Simulation summary

compound, space group, system, functional, remark, "equilibrium activation energy Q for diffusion via Ni vacancies in the Ni-rich limit, measured from its lowest-energy site [eV]", "equilibrium E_a for Al-vacancy-assisted diffusion from the ground-state site, Ni-rich [eV]", "equilibrium E_a for Ni-vacancy-assisted diffusion from the ground-state site, Al-rich [eV]", "equilibrium activation energy Q for diffusion via Al vacancies in the Al-rich limit, measured from its lowest-energy site [eV]"
NiAl, "Pm-3m, no. 221", "Ga impurity, rich limits from the elemental reference phases or the onset of spontaneous vacancy formation, neglecting secondary compound phases", PBEsol on r2SCAN geometries, the same calculation in r2SCAN missed its lab check; this route is in doubt, 6.36, 2.78, 3.01, 3.89